Within DFT (r2SCAN), rhombohedral Al₃Ga₂P₃As₂ [R3m] (+1% biaxial strain in the (0001) plane) (remark: without LO-TO splitting) is found to have a top zone-centre optical mode of 451 1/cm.
Within DFT (r2SCAN), orthorhombic MoTaAs₂ [Imm2] is found to have a ΔEf of -0.43 eV atom⁻¹.
Within DFT (LDA), orthorhombic lithium stannate (Li₂SnO₃) [Cmmm] (+1.2% uniaxial strain along [100]) is found to have a lowest zone-center optical phonon frequency (negative if imaginary) of 220.2 1/cm.
ilmenite-type nickel titanate (+3% uniaxial strain along [1-100]) was studied in DFT (r2SCAN) (remark: not the ground state), where its lowest zone-center optical phonon frequency (negative if imaginary) equals 189.8 1/cm.
Within M06-SX, tetragonal KP₃ [I4/mcm] is found to have a calculated energy band gap of 1.93 eV.
rhombohedral Hg₆CdSe₇ [R3m] was studied in Stillinger-Weber (force field), where its K0 equals 52 GPa.
rhombohedral Al₅AsSb₄ [R3m] (at 2 GPa) was studied in hybrid DFT (HSE06), where its calculated energy band gap equals 1.15 eV.
Within DFT (PBEsol), tetragonal Al₄AsSb₃ [I4̄2m] is found to have a polycrystalline transverse sound velocity of 2.740 km s⁻¹ and a Debye temperature from elastic constants of 300.9 K.
Within SCAN+rVV10, La3Ga2 [I4/mmm] is found to have a calculated energy band gap of 0.00 eV.
Tl2Au2Se3S [Amm2] was studied in DFT (r2SCAN) (remark: without LO-TO splitting), where its top zone-centre optical mode equals 305 1/cm.
Within DFT (PBEsol), tetragonal CuNiPdSi [I4̄m2] is found to have a lowest zone-center optical phonon frequency (negative if imaginary) of 100.2 1/cm.
Within hybrid DFT (HSE06), tetragonal Ga₃AuLa [I4mm] is found to have a volume per atom of 20.6 Å³ per atom.